Simulation summary

[r²SCAN + SOC + Boltzmann transport with a constant mean free path] LaRu2As2 (I4/mmm), r2SCAN structure (remark: not checked against measurements): transverse ordinary magnetoresistance Δρ/ρ_0 (three-axis mean, B × mean free path = 100 T·nm) = 0.43 %, transverse ordinary magnetoresistance Δρ/ρ_0 (three-axis mean, B × mean free path = 1000 T·nm) = 18 %, longitudinal orbital magnetoresistance Δρ/ρ at Bℓ = 100 T nm, averaged over three axes = 0.18 %, longitudinal orbital magnetoresistance Δρ/ρ at Bℓ = 1000 T nm, averaged over three axes = 9.8 %
[r²SCAN + SOC + Boltzmann transport with a constant mean free path] Ta2Te3 (C2/m), r2SCAN structure, axes b < c < a (remark: not checked against measurements; without dispersion, so weakly bound layers or chains may lie too far apart): transverse ordinary magnetoresistance Δρ/ρ_0 (three-axis mean, B × mean free path = 100 T·nm) = 1.3 %, transverse ordinary magnetoresistance Δρ/ρ_0 (three-axis mean, B × mean free path = 1000 T·nm) = 52 %, longitudinal orbital magnetoresistance Δρ/ρ at Bℓ = 100 T nm, averaged over three axes = 0.47 %, longitudinal orbital magnetoresistance Δρ/ρ at Bℓ = 1000 T nm, averaged over three axes = 16 %